DFT results

| formula | system | method | remark | core-level In 3d binding-energy shift (relative to its element's mean in the defect-free film) [eV] |
|---|---|---|---|---|
| amorphous InGaZnO4 of low density (5.53 g/cm³) | In atom (with a share of the trapped electrons; neighbours O at 2.22, 2.31, 2.36 and 2.43 Å; nearest metal Zn at 2.96 Å; 2.47 Å from the defect) at interstitial H (charge -1; as a hydroxyl; nearest metals Zn at 2.4 Å, In at 2.5 Å, In at 2.5 Å, In at 2.6 Å and Ga at 2.9 Å) | HSE06 ΔSCF on r2SCAN geometries | not checked against measurements; a learned potential made the glass; it may ionize in a larger cell; metals trap two of the electrons, and in HSE06 such forms are almost never as stable as charge +1; without the cell's charged background, about 0.2 eV higher per unit of positive charge | -1.16 |